Computed values

SnSi₃O₈ in C2, no. 5 / MACE-MPA-0+D3(BJ) (machine-learned potential) / energy of formation: -2.62 eV per atom
ZrSb₂O₆F₂ in P3̄m1, no. 164 / DFT (LDA) (remark: doubtful: it includes the strain energy of another functional's geometry) / energy of formation: -2.18 eV per atom
double perovskite LiLa₂OsO₆ / BEEF-vdW (remark: doubtful: it includes the strain energy of another functional's geometry) / energy of formation: -2.52 eV per atom
SrWF₆ in C2/m, no. 12 / DFT-PBEsol / energy of formation: -2.83 eV per atom
RhNiSi₃Ge in Pm, no. 6 / DFT-PBEsol / energy of formation: -0.43 eV per atom
Ti₂ZrSe₅Te in P3m1, no. 156 / r2SCAN+rVV10 / energy of formation: -1.31 eV per atom
MnIrCoPb in F4̄3m, no. 216 / TPSS / energy of formation: 0.18 eV per atom
TiPtO₄ in Imm2, no. 44 / SevenNet-l3i5 (machine-learned potential) / energy of formation: -1.73 eV per atom
Cu₂Ni in Cmcm, no. 63 / DFT-PBEsol / energy of formation: 0.01 eV per atom
NiCuAl₂ in Imm2, no. 44 / RPA@r2SCAN (remark: doubtful: it includes the strain energy of another functional's geometry) / energy of formation: -0.28 eV per atom
Al₂GaP₂As in I4mm, no. 107 / PET-OMAD-S (machine-learned potential) / energy of formation: -0.22 eV per atom
Mn₂Fe₅Co in P3m1, no. 156 / RPA@PBEsol (remark: doubtful: it includes the strain energy of another functional's geometry) / energy of formation: 0.16 eV per atom